## ordered SnTe$_{0.5}$S$_{0.5}$Se, nanosheet, biaxial in-plane strain ε = +0.75%
PBE results
energy relative to the unstrained structure: 0.940 meV per atom
avg. in-plane σ$_{2D}$ (tension > 0): 0.541 N/m

## monoclinic aluminium niobate (space group P2$_{1}$/c)
SevenNet-l3i5 (machine-learned potential) results
average volume per atom: 9.7 Å^3/atom